At the r²SCAN level, Sc4BaO6 in Cmcm shows a mean Ba Bader volume of 20.6 Å^3, a mean Sc Bader volume of 9.3 Å^3 and a mean O Bader volume of 13.5 Å^3. According to r²SCAN, Sc2CuSe in Cmcm has a mean Sc Bader volume of 11.9 Å^3, a mean Cu Bader volume of 24.4 Å^3 and a mean Se Bader volume of 28.1 Å^3. At the r²SCAN level, Ga8PtY2 in P4/mmm shows a mean Y Bader volume of 15.1 Å^3, a mean Pt Bader volume of 23.0 Å^3 and a mean Ga Bader volume of 19.0 Å^3. At the r²SCAN level, CuPd2Ca8 in Cm shows a mean Ca Bader volume of 21.8 Å^3, a mean Pd Bader volume of 58.4 Å^3 and a mean Cu Bader volume of 53.8 Å^3. According to r²SCAN, Au3Ag2La2 in Cmcm has a mean La Bader volume of 22.7 Å^3, a mean Ag Bader volume of 20.8 Å^3 and a mean Au Bader volume of 26.5 Å^3. At the r²SCAN level, Al3Ga8Sr3 in Immm shows a mean Sr Bader volume of 18.4 Å^3, a mean Ga Bader volume of 22.7 Å^3 and a mean Al Bader volume of 18.3 Å^3. According to r²SCAN, Rh2Ge3 in C2/m has a mean Rh Bader volume of 16.9 Å^3 and a mean Ge Bader volume of 15.7 Å^3. According to r²SCAN, Pd5Na3F12 in C2/m has a mean Na Bader volume of 8.5 Å^3, a mean Pd Bader volume of 17.8 Å^3 and a mean F Bader volume of 14.2 Å^3. At the r2SCAN+rVV10 level, C10H8MnO6 in C2/c shows a mean Mn Bader volume of 10.2 Å^3, a mean H Bader volume of 6.7 Å^3, a mean C Bader volume of 8.9 Å^3 and a mean O Bader volume of 14.6 Å^3. According to r²SCAN, GaZn2Rh4Zr in P4/mmm has a mean Zr Bader volume of 11.9 Å^3, a mean Rh Bader volume of 17.2 Å^3, a mean Zn Bader volume of 11.2 Å^3 and a mean Ga Bader volume of 11.3 Å^3. According to r²SCAN, In3NiBa in I4mm has a mean Ba Bader volume of 27.4 Å^3, a mean Ni Bader volume of 19.6 Å^3 and a mean In Bader volume of 27.4 Å^3. At the r²SCAN level, PbOs2Ce6 in C2/m shows a mean Ce Bader volume of 23.5 Å^3, a mean Os Bader volume of 25.7 Å^3 and a mean Pb Bader volume of 41.1 Å^3.